Computed values

barium titanium ruthenium oxide BaTiRuO6 (space group No. 149) by r²SCAN shifted to the HSE06 gap -> 589 nm refractive index 1.58
copper palladium chloride CuPdCl4 (space group No. 2) by r²SCAN+rVV10 shifted to the HSE06 gap -> RI at 589 nm (vibration direction 35° from b) 2.24, n at 589 nm along the indicatrix axis 4° from the crystallographic c axis 2.51
calcium lanthanum vanadium oxide CaLaV2O6 (space group No. 6) by r²SCAN+U shifted to the HSE06 gap -> 589 nm refractive index 2.39
K4Ru2OF10 (space group No. 139) by r²SCAN shifted to the HSE06 gap -> 589 nm refractive index 2.48
YBiOSe2 (space group No. 129) by r²SCAN shifted to the HSE06 gap+SOC -> 589 nm refractive index 2.80
sodium strontium technetium oxide Na3Sr2TcO6 (space group No. 12) by r²SCAN shifted to the HSE06 gap -> 589 nm refractive index 1.12
yttrium silver fluoride YAg7F12 (space group No. 2) by r²SCAN shifted to the HSE06 gap -> RI at 589 nm (vibration direction 45° from b) 1.73, RI at 589 nm (vibration direction 8° from a) 1.80, n at 589 nm along the indicatrix axis 45° from the crystallographic c axis 2.83
CsAuI2Cl (space group I4/mmm) by r²SCAN+rVV10 shifted to the HSE06 gap -> 589 nm refractive index 1.33
Sr5TaN4F2 (space group Amm2) by r²SCAN shifted to the HSE06 gap -> refractive index n along [100] at λ = 589 nm 1.57, refractive index for 589 nm light polarised parallel to the b-axis 2.14, refractive index for 589 nm light polarised parallel to the c-axis 2.24
barium praseodymium iron sulfide BaPr2FeS5 (space group No. 140) by r²SCAN shifted to the HSE06 gap -> ordinary refractive index at 589 nm 2.35, refractive index for 589 nm light polarised parallel to the c-axis 3.29
bismuth zirconium chloride BiZrCl2 (space group No. 2) by r²SCAN shifted to the HSE06 gap+SOC -> 589 nm refractive index 2.95
K2Tl2Se2S (space group No. 12) by r²SCAN+rVV10 shifted to the HSE06 gap -> 589 nm refractive index 2.02
rubidium silver iodide RbAgI4 (space group No. 12) by r²SCAN+rVV10 shifted to the HSE06 gap -> 589 nm refractive index 3.22
KIrHCl6 (space group No. 1) by r²SCAN+rVV10 shifted to the HSE06 gap -> 589 nm refractive index 1.41
francium neptunium fluoride FrNpF6 (space group No. 148) by r²SCAN shifted to the HSE06 gap -> ordinary refractive index at 589 nm 1.55, refractive index for 589 nm light polarised parallel to the c-axis 1.57
potassium lanthanum niobium chloride K2LaNb6Cl18 (space group No. 148) by r²SCAN shifted to the HSE06 gap -> 589 nm refractive index 2.04
strontium tin telluride Sr2SnTe3 (space group No. 71) by r²SCAN+rVV10 shifted to the HSE06 gap -> 589 nm refractive index 2.94
thallium(I) hexachloroosmate(IV) (Tl2OsCl6) (space group No. 12) by r²SCAN+rVV10 shifted to the HSE06 gap -> refractive index for 589 nm light polarised parallel to the b-axis 2.27, RI at 589 nm (vibration direction 4° from a) 2.43
francium copper manganese fluoride FrCuMnF6 (space group No. 2) by r²SCAN+U shifted to the HSE06 gap -> RI at 589 nm (vibration direction 56° from b) 1.62, n at 589 nm along the indicatrix axis 24° from the crystallographic c axis 1.63, RI at 589 nm (vibration direction 21° from a) 1.66
Tl2MnSiS4 (space group No. 2) by r²SCAN+rVV10 shifted to the HSE06 gap -> refractive index at 589 nm nearly normal to the ac plane 2.56, RI at 589 nm (vibration direction 3° from a) 2.62, refractive index at 589 nm nearly normal to the ab plane 2.64
GeNTe (space group C2/m) by r²SCAN+rVV10 shifted to the HSE06 gap -> 589 nm refractive index 2.45
LiAgPuO4 (space group Imma) by r²SCAN shifted to the HSE06 gap -> 589 nm refractive index 2.78
cerium uranium oxide CeUO4 (space group No. 166) by r²SCAN+U shifted to the HSE06 gap -> 589 nm refractive index 1.71
KNa2HgF8 (space group P2/m) by r²SCAN shifted to the HSE06 gap -> RI at 589 nm (vibration direction 21° from a) 1.68, refractive index for 589 nm light polarised parallel to the b-axis 1.80, n at 589 nm along the indicatrix axis 23° from the crystallographic c axis 1.95